β-Si3N4(0001) with 6.0 NH2 and 6.0 NH per nm², band of the bend of NH bonded to two Si (mixed with the wag of NH2 bonded to Si; torsion of NH2 bonded to Si; the 3rd highest in wavenumber of 3 such; one mode per cell) at the reacting site after the step Mo(CO)6 → Mo(CO)5* + CO, 1.5 nm² cell | r2SCAN+rVV10 (remark: the product may have lower forms) | share of the named motion in the band: 48 %
AlN(10-10) with NH2 and H coadsorbed one per site on all first-layer Al and N atoms respectively, band of the symmetric Si-C stretch of CH3 bonded to Si (mixed with the wag of NH2 bonded to Al; one mode per cell) at the reacting site after the step N-H* + SiMe3(NMe2) → N-SiMe3* + HNMe2, 0.9 nm² cell | r2SCAN+rVV10 (remark: the product may have lower forms; less sure, as it couples to atoms that were held) | share of the named motion in the band: 21 %
hydroxylated α-Al2O3(0001) with a bridging OH density of 15.3 nm⁻², band of the bend of CH bonded to two C (mixed with the skeletal bend at CH bonded to two C and Hf; the 4th highest in wavenumber of 7 such; one mode per cell) at the reacting site after the step O-H* + Hf(MeCp)2Me(OMe) → O-Hf(MeCp)2(OMe)* + CH4, 1.4 nm² cell | r2SCAN+rVV10 (remark: the product may have lower forms) | share of the named motion in the band: 22 %
amorphous SiO2 with 4.1 OH/nm², band of the bend of OH bonded to Si (mixed with the Si-O stretch of OH bonded to Si; the lower in wavenumber of 2 such; one mode per cell) at the reacting site before the step O-H* + O-SiCl3* → (O)2SiCl2* + HCl (earlier: SiCl4 binds at O-H and loses Cl as HCl), 1.5 nm² cell | r2SCAN+rVV10 (remark: one small patch, and a learned potential made the glass) | share of the named motion in the band: 49 %
clean, 2×1-reconstructed (001) face of silicon, band of the bend of SiH bonded to C and two Si (mixed with the C-Si stretch of SiH2 bonded to C and Si; skeletal bend at C bonded to four Si; the 2nd highest in wavenumber of 3 such; one mode per cell) at the reacting site after the step Si2H6(g) → Si2H5* + H* (at the two atoms of one dimer (bare Si and bare C)), 2.4 nm² cell | r2SCAN+rVV10 (remark: the product may have lower forms) | share of the named motion in the band: 42 %
amorphous HfO2 with 6.7 F per nm², band of the Hf-F stretch of F bonded to two Hf (mixed with the skeletal bend at Hf bonded to four F and three O; 2 modes per cell), 1.2 nm² cell | r2SCAN+rVV10 (remark: one small patch, and a learned potential made the glass; less sure, as it couples to atoms that were held) | share of the named motion in the band: 53 %
Ru(0001) with no preadsorbed species, band of the rock of CH3 bonded to three Ru (the lower in wavenumber of 2 such; one mode per cell) at the reacting site before the step Me* + H* → CH4 (earlier: CH4 dissociates at a bond to H), 1.0 nm² cell | r2SCAN+rVV10 | share of the named motion in the band: 76 %
hydroxylated β-Ga2O3(010) bearing 5.8 terminal OH and 5.8 μ-OH per nm², band of the torsion of OH bonded to Ga (mixed with the skeletal bend at Ga bonded to four O; the lower in wavenumber of 2 such; 3 modes per cell), 1.4 nm² cell | r2SCAN+rVV10 (remark: noisy force constants; less sure, as it couples to atoms that were held) | share of the named motion in the band: 57 %
H/Ge(100)-(2×1) at 1 ML coverage (one H on each dimerized Ge), band of the skeletal bend at N bonded to two C and Hf (mixed with the torsion of CH3 bonded to C; skeletal bend at Hf bonded to Ge and three N; the 3rd highest in wavenumber of 3 such; one mode per cell) at the reacting site after the step Ge-H* + Hf(NEtMe)4 → Ge-Hf(NEtMe)3* + HNEtMe, 1.3 nm² cell | r2SCAN+rVV10 (remark: the product may have lower forms) | share of the named motion in the band: 37 %